{"compound": "OCH3 adsorbed on silanol-terminated α-cristobalite SiO2(101), 4.9 single (non-geminal) silanols per nm²", "system": "coverage 0.61 per nm², intact", "method": "HSE06-D3//r2SCAN+rVV10", "remark": "the same calculation in r2SCAN+rVV10 missed its lab check", "electronic adsorption energy ΔE_ads, exothermic negative [eV]": -0.53}
{"compound": "CH3CH2NHCH3(ads) on Ru(0001)", "method": "optB88-vdW//rev-vdW-DF2", "remark": "the same calculation in rev-vdW-DF2 missed its lab check", "adsorbate binding energy (negative = attractive) [eV]": -1.46, "formation energy E_f with respect to gaseous CH4, NH3 and H2 [eV]": 0.97}
{"compound": "MoO2(acac)2 adsorbed on Mo(110) precovered with 4.6 H per nm²", "system": "1.75 nm² cell, acac: acetylacetonate", "method": "RPBE//rev-vdW-DF2", "remark": "the same calculation in rev-vdW-DF2 missed its lab check on clean surfaces; an adsorbed state may be short-lived", "adsorbate binding energy (negative = attractive) [eV]": -2.48, "adsorption energy difference from the bare surface (positive if weaker) [eV]": 0.26}
{"compound": "HNMe2 adsorbed on amorphous Al2O3 with 7.2 F per nm²", "system": "coverage 0.90 per nm², intact", "method": "r2SCAN+rVV10", "remark": "not checked against measurements; one small patch, and a learned potential made the glass; the surface is metastable, as it has a lower form", "electronic adsorption energy ΔE_ads, exothermic negative [eV]": -2.06}
{"compound": "acetone adsorbed on Si(100)-(2×1), with one H on each dimer atom", "system": "coverage 0.85 per nm², intact", "method": "rev-vdW-DF2//r2SCAN+rVV10", "remark": "not checked against measurements; at best metastable, as a reacted form is lower in r2SCAN+rVV10", "electronic adsorption energy ΔE_ads, exothermic negative [eV]": -0.33}
{"compound": "CH3 adsorbed on the Rh(111) surface precovered with 6.0 × 10^14 CO/cm²", "system": "1.01 nm² cell", "method": "RPBE//rev-vdW-DF2", "remark": "the same calculation in rev-vdW-DF2 missed its lab check on clean surfaces", "adsorbate binding energy (negative = attractive) [eV]": -1.38, "adsorption energy difference from the bare surface (positive if weaker) [eV]": 0.03}
{"compound": "tBuOH adsorbed on amorphous HfO2 with 6.7 OH per nm²", "system": "coverage 0.84 per nm², intact", "method": "RPBE-D3//r2SCAN+rVV10", "remark": "not checked against measurements; one small patch, and a learned potential made the glass", "electronic adsorption energy ΔE_ads, exothermic negative [eV]": -1.02}
{"compound": "cyclopentadiene adsorbed on N/Ti-terminated TiN(100)", "method": "optB88-vdW//rev-vdW-DF2", "remark": "the same calculation in rev-vdW-DF2 missed its lab check", "adsorbate binding energy (negative = attractive) [eV]": -0.80, "ΔEf [CH4(g)/H2(g) reference] [eV]": 5.17}
{"compound": "CH3F adsorbed on hydroxylated monoclinic ZrO2(-111), with 4.5 bridging OH per nm²", "system": "coverage 0.75 per nm², intact", "method": "r2SCAN+rVV10", "remark": "not checked against measurements", "electronic adsorption energy ΔE_ads, exothermic negative [eV]": -0.64}
{"compound": "InMe3 adsorbed on a free monolayer of WS2", "system": "coverage 0.72 per nm², intact", "method": "rev-vdW-DF2//r2SCAN+rVV10", "remark": "not checked against measurements", "electronic adsorption energy ΔE_ads, exothermic negative [eV]": -0.51}
{"compound": "atomic F adsorbed on fluorinated anatase TiO2(101), with 5.2 terminal F and 5.2 bridging F per nm²", "system": "coverage 0.86 per nm²", "method": "HSE06-D3//r2SCAN+rVV10", "remark": "not checked against measurements", "electronic adsorption energy ΔE_ads, exothermic negative [eV]": -0.30, "adsorption energy using one-half the total energy of free F2 as the zero [eV]": 0.47}
{"compound": "HCl adsorbed on β-Si3N4(0001) with 6.0 F and 6.0 NH per nm²", "system": "coverage 0.67 per nm², intact", "method": "r2SCAN+rVV10", "remark": "not checked against measurements", "electronic adsorption energy ΔE_ads, exothermic negative [eV]": -0.26}
{"compound": "IrH(PF3)4(ads) on Ir(111)", "method": "optB88-vdW//rev-vdW-DF2", "remark": "the same calculation in rev-vdW-DF2 missed its lab check; some starts fell apart, so it may be short-lived", "adsorbate binding energy (negative = attractive) [eV]": -0.89, "ΔEf [Ir(s), HF(g), PH3(g), H2(g) reference] [eV]": -9.03}